Calculated properties

Formula; Symmetry; Case; Method; Result
Nb2WV3C3; R3; -; PET-OMat-S (machine-learned potential); "polycrystalline shear modulus in the Voigt-Reuss-Hill approximation 97.35 GPa; E_VRH 255.0 GPa; maximum zone-centre phonon frequency ω_max of the modelled cell 680.2 cm⁻¹; alloy formation enthalpy from the P3m1 parent compounds NbVC and WVC -8.970 meV per atom; VRH Poisson's ratio 0.310; longitudinal wave speed c_L in a polycrystal 6.499 km/s"
PdPtF6; R-3; (11-20) surface, 10.5 Å film; DFT (r2SCAN); ionization energy 8.27 eV